Simulation summary

## amorphous phase of Al3O3N, one N2 molecule, at one cell's lowest site, centred 2.08 Å from the nearest atom of the undisturbed glass, closest contact N to O 2.34 Å, at rest
r²SCAN+rVV10 results
remark: a learned potential made the glass; for the intact gas, which may also react with the glass
atoms-in-molecules (AIM) net molecular charge: -0.19 e
molecular bond length: 1.118 Å
largest shift in position of a host atom: 0.51 Å
glass strain energy: 0.54 eV

## S/4H-SiC(11-20) at 7.5 S per nm², starting from the bare surface, reaction S(g) → S(surface), 1.07 nm² cell
RPBE//r²SCAN+rVV10 results
remark: r2SCAN+rVV10 missed its lab check on metals
coverage-averaged reaction energy, 0 → this coverage: -4.08 eV

## Nb_Ir in a-Ir45Ta55, mean over sites
DFT (r2SCAN) results
remark: this method missed its lab check; a learned potential made the glass; some hops end in hardly any well; some hops differ from the host atom's; only 1 site gave a value; sites were chosen for an easy hop of the host's atom
ΔQ relative to Ir self-diffusion (ΔEm − Eb, vacancy mechanism, Eb > 0 for attraction): -0.56 eV

## the reaction AlH(CH3)2* → Al(CH3)2* + H* on Al/Ni-terminated NiAl(110) precovered with 2.4 (Cp) per nm², 1.64 nm² cell
RPBE//rev-vdW-DF2 results
remark: the layer rearranges into a higher form than its reference, and a lower one may exist; the search may have missed a lower arrangement of the layer
activation barrier relative to the adsorbed reactant: 0.14 eV
activation energy of the reverse reaction from the separately adsorbed products: 0.16 eV

## NiF2(110), reaction Ni* + 2 F* + 2 HI(g) → Ni vacancy + NiI2(g) + 2 HF(g) at a top Ni atom (originally bonded to 5 F), 1.20 nm² cell
ωB97M-V//r²SCAN+rVV10 results
remark: r2SCAN+rVV10 missed its lab check on which materials etch
net reaction energy per atom removed: 4.17 eV

## aqueous half-reaction [GeCl(OH)3] + 2 H⁺ + 2 e⁻ ⇌ [GeCl(OH)(H2O)2]
LC-ωPBE-D3(BJ)/SMD//B3LYP-D4 with no outer waters results
remark: the same calculation in ωB97M-V/SMD missed its lab check; the method's mean absolute error on like measurements is 0.44 V
standard redox potential (vs. SHE): -0.40 V

## cubic Y2O3 [Ia-3], Si on Y's site, charge +2, spin 1/2, on the Y site with 6 O at a mean 2.28 Å, about C1 symmetry, nucleus: Y with 6 O at 2.21 to 2.48 Å, 2.23 Å from the atom with the most spin
hybrid DFT (HSE06) results
remark: the isotropic part lacks core polarization
⁸⁹Y principal hyperfine coupling constant (smallest in magnitude): 8.29 MHz
⁸⁹Y HFC principal value (middle in magnitude): 8.47 MHz
largest-magnitude principal component of A(⁸⁹Y): 8.91 MHz

## α-cristobalite SiO2(101) with 4.9 single silanols per nm², reaction O-AlMe2* + Me2NNH2 → O-AlMe(NHNMe2)* + CH4 (co-reactant's ligand exchange; following O-H* + AlMe3 → O-AlMe2* + CH4; the grafted Al is bonded to one O and one OH of the surface), 1.63 nm² cell
transition-state theory on HSE06-D3(BJ)//r²SCAN+rVV10 results
remark: r2SCAN+rVV10 missed its lab check on barriers
log10 of the rate constant (s⁻¹) for reaction from the adsorbed state at 100 °C: 1.8
log10 of the rate constant (s⁻¹) for reaction from the adsorbed state at 200 °C: 3.9
log10 of the rate constant (s⁻¹) for reaction from the adsorbed state at 300 °C: 5.2
log10 of the rate constant (s⁻¹) for reaction from the adsorbed state at 400 °C: 6.2

## zircon-type HfSiO4, Mo hopping between interstitial positions, path: the lowest for long-range travel along one line, charge +2
hybrid DFT (HSE06) results
remark: not checked against measurements
migration barrier: 1.09 eV
migration volume (positive if pressure raises the barrier): 3.1 Å³

## bromine transfer from adsorbed SiBr3I to the Si-terminated HfSi(210) surface (b < c < a setting) to form adsorbed SiBr2I
harmonic transition-state theory on optB88-vdW//rev-vdW-DF2 results
remark: the same calculation in rev-vdW-DF2 missed its lab check on barriers; a lower path, on which other bonds change too, may exist; the barrier may be too low, as DFT didn't follow the whole path; it probably has a faster way to split
log10 of the reverse rate constant in s⁻¹ at 300 °C, per site at unit coverages: 1.7
log10 of the reaction probability per incident gas molecule at 300 °C: 0.0

## GaAl7N8 (gallium aluminum nitride) [Cm, monoclinic], Ag_i defect, an ordered alloy
hybrid DFT (HSE06) results
remark: a lower state may be missing; less sure for a partly filled d or f shell; the host's gap may be too narrow; this method missed its lab check
(2+/1+) CTL above the VBM: 0.42 eV
(2+/1+) CTL below the CBM: 4.81 eV
(1+/1−) CTL above the VBM: 4.44 eV
(1+/1−) CTL below the CBM: 0.79 eV

## HfZrO4 (hafnium zirconium oxide) [Pc, monoclinic], Ti_Hf–H_i complex, polar orthorhombic phase, Hf and Zr in alternate (001) planes, charge -3, spin 1, about C1 symmetry, nucleus: Ti with 7 O at 2.18 to 2.42 Å, part of the defect and with the most spin
hybrid DFT (HSE06) results
remark: transition-metal guests' couplings missed their lab check; much of the isotropic part may be the PAW potential's error; the orbital term is left out, and may be large
⁴⁷Ti isotropic hyperfine coupling constant: 41.4 MHz

## BH3* dissociation into BH2* + H* on the Ru(10-15) surface at an acac coverage of 1.8 nm⁻², 1.69 nm² cell, acac: acetylacetonate
r²SCAN+rVV10//rev-vdW-DF2 results
remark: the same calculation in rev-vdW-DF2 missed its lab check on clean surfaces' barriers; the barrier may be too high, as the path starts above the reactants' lowest state; any barrier to entering the layer is left out
transition-state energy referenced to the vapor-phase reactant: -2.82 eV

## In [I4/mmm], body-centred tetragonal structure, in shear on (011) along [1-11], other stresses relaxed
DFT (r2SCAN) results
remark: in r2SCAN the structure is unstable, or nearly so, even before it's strained
modulus of rigidity at low strain: 4.7 GPa

## the gas-phase protolysis BCl2OH + H2O → BCl(OH)2 + HCl
ωB97X-D3(BJ) results
molar reaction entropy ΔrS at T = 298 K and p = 1 bar: -15.6 J/(mol K)
change in zero-point energy on reaction: -1.7 kJ/mol

## HfO2 [Pca21], F on O's site next to Mg on Hf's site, charge 0, spin 1/2, on the O site with 3 Hf at a mean 2.10 Å, about C1 symmetry, nucleus: O with 2 Hf at 2.00 to 2.09 Å and 1 Mg at 2.16 Å, 2.62 Å from the atom with the most spin
hybrid DFT (HSE06) results
remark: this charge is never the stable one; the electron may be partly the host's own
smallest-magnitude principal value of the ¹⁷O hyperfine tensor: -0.97 MHz
principal component of A(¹⁷O) with the second-largest magnitude: -1.22 MHz
¹⁷O HFC principal value Aii (greatest in magnitude): -26.3 MHz
core-polarization contribution to the ¹⁷O isotropic hyperfine coupling constant: 6.87 MHz

## a-InZnO (In:Zn = 1:2), 84 O atoms, defect-free, quenched sample 6
DFT (r2SCAN) results
remark: such values missed their lab check; a learned potential made the glass
mean absolute C_Q(¹⁷O) (all sites): 2.66 MHz
mean absolute ¹⁷O quadrupolar coupling constant C_Q over the 10 sites coordinated by 3 metal atoms: 4.15 MHz
mean absolute ¹⁷O quadrupolar coupling constant C_Q over the 73 sites coordinated by 4 metal atoms: 2.47 MHz

## Zn on Al's site near the interface of amorphous Al2O3 on amorphous InGaZnO4, 1.3 Å into the amorphous Al2O3 from interface 2, at a site bonded to 4 O, Fermi level at the VBM of amorphous InGaZnO4, against hcp Zn and fcc Al
hybrid DFT (HSE06) results
remark: one site in one model; a hybrid's energy for a metal is a doubtful reference; not checked against measurements
E_f (q = 0): 6.24 eV
E_f (q = -1): 7.22 eV

## WCl6 on Si-terminated tetragonal WSi2(112) with 14.5 preadsorbed Si atoms/nm², 1.24 nm² cell
r²SCAN+rVV10//rev-vdW-DF2 results
remark: the same calculation in rev-vdW-DF2 missed its lab check on clean surfaces; the layer rearranges into a lower form than its reference; an adsorbed state may be short-lived; the search may have missed a lower arrangement of the layer
E_ads (negative if bound): -2.74 eV
adsorption energy relative to that on the clean surface (positive = destabilized): 0.09 eV

## hydroxylated alpha-phase Al2O3 (0001) with 15.3 × 10¹⁴ bridging OH groups per cm², surface O atom (bonded to 2 Al, and to Al of the adsorbate; accepting an H bond from O; level with the adsorbate-free surface's top heavy atom) beside the adsorbed product of the step O-AlH2(NEtMe2)* + H2O → O-AlH(OH)(NEtMe2)* + H2 (earlier: AlH3(NEtMe2) binds at O-H and loses H as H2), coverage 0.73 per nm²
HSE06 ΔSCF on r²SCAN+rVV10 geometries results
remark: its lab check passed, but had no case like this; the product may have lower forms
binding energy Eb of the oxygen 1s level with respect to the vacuum level of the surface without adsorbates (calibrated to one measured line): 533.38 eV
O 1s BE shift from the substrate signal: -0.77 eV

## Mo [Im-3m, cubic], freestanding [110]-oriented nanowire, 0.42 nm in diameter,, 4 atoms per repeat
PBEsol on rescaled r²SCAN geometries results
remark: not checked against measurements
energy per atom relative to the bulk crystal at 0 K: 2.967 eV per atom
surface excess energy based on nominal area at 0 K: 3.26 J/m²

## Ga2O3 (amorphous), O atom (neighbours Ga at 1.83 Å (which has 4 O), Ga at 1.89 Å (4 O), Ga at 1.94 Å (5 O)), defect-free, quenched sample 6, 1 eV broadening, energy scale calibrated to ZnO's measured peak
r²SCAN with a full core hole results
remark: such values missed their lab check; a learned potential made the glass
oxygen K-edge photoabsorption onset (defined by σ reaching 0.25 Mb): 533.05 eV
normalized first moment of the O K-edge XAS spectrum over 528–548 eV: 538.80 eV
O K-edge NEXAFS peak position (1st of 2): 535.3 eV
O K-edge NEXAFS peak energy (2nd peak out of 2): 539.3 eV

## Zn on Ga's site with added H near the interface of Si3N4 on the polar faces of GaN, 3.5 Å into the GaN from interface 1, the Ga face, (0001), of GaN against Si3N4
hybrid DFT (HSE06) results
remark: one site in one model; its depth differs with its charge; not checked against measurements
hydrogen binding energy (positive when bound, relative to the free atom) for a charge-conserving reaction at q = 0: 4.76 eV
H BE w.r.t. isolated atom (Fermi level at GaN VB maximum, positive = bound): 4.76 eV
binding energy with respect to free atomic hydrogen for a mid-gap Fermi level in GaN (positive means favourable): 3.70 eV
H removal energy referenced to the free atom at EF = Ev + Eg of GaN (positive if bound): 2.09 eV

## amorphous In-Ga-Zn oxide (In:Ga:Zn = 4:1:1), O atom (neighbours In at 2.04 Å (which has 5 O), In at 2.13 Å (5 O), In at 2.30 Å (6 O); 3.77 Å from the defect) at an O vacancy holding one H (charge 0; as H on metal; the missing O was bonded to 3 In; nearest metals Ga at 2.0 Å, In at 2.3 Å, In at 2.3 Å, In at 2.6 Å and In at 3.7 Å)
HSE06 on r²SCAN geometries results
remark: not checked against measurements; a learned potential made the glass; the structure isn't a minimum in HSE06; it may ionize in a larger cell; this form is never the stable one in HSE06
¹⁷O a_iso: -54.1 MHz
smallest-magnitude principal value of the ¹⁷O hyperfine tensor: -39.3 MHz
principal value of A(¹⁷O) with the second-largest magnitude: -40.3 MHz
¹⁷O HFC tensor principal value of greatest magnitude: -82.7 MHz